Calculated properties

BaSeI (No. 71) (fixed BaTeI cell) was studied in DFT (PBEsol), where its calculated band gap equals 1.9 eV.
SrGeSeO$_6$ (No. 149) (fixed SrGeTeO$_6$ cell) was studied in GW (G0W0 from r²SCAN), where its calculated band gap equals 4.7 eV.
half-Heusler VFeSb was studied in MS-B86bl, where its calculated band gap equals 0.6 eV.
Ti$_2$VAl$_2$ (No. 38) was studied in AM05, where its calculated band gap equals 0.0 eV.
Within hybrid DFT (HSE06), GaVO4 (P2/c) (on the lattice of GaTaO4) is found to have a calculated band gap of 2.9 eV.
1T-HfSe2 (P-3m1) (-1.5% uniaxial strain along [11-20]) was studied in HSE06+D3(BJ), where its calculated band gap equals 1.0 eV. In the lab, HfSe2 (P-3m1) shows a band gap of 1.13 eV (n-type).
Within hybrid DFT (HSE06), Pb$_2$Sb$_2$O$_7$ (No. 74) is found to have a calculated band gap of 3.1 eV.
SrCaP (P2/m) was studied in HSE06+D3(BJ), where its calculated band gap equals 0.0 eV.